Computed values

Task: estimate the DFT-PBE result for the (010) face of HfSnO4 (P21/m, monoclinic) (3.5 Å film).
Answer: electron affinity 4.98 eV

Task: estimate the DFT-r2SCAN result for the (10-10) surface of Hg3Zn2CdS3Se3 (P31m) (18.5 Å film).
Answer: electron affinity 4.78 eV

Q: What does HSE06@PBE give for the (11-20) face of CdZnSe2 (R3m, rhombohedral) (6.2 Å film)?
A: The electron affinity is 3.69 eV.

In the lab, SnO (P4/nmm) shows an electron affinity of 3.8 eV (printed film about 4 nm thick, UPS).
Q: What does DFT (LDA) give for a sheet of alpha-SnO (P4/nmm) (3 layers)?
A: The electron affinity is 4.26 eV.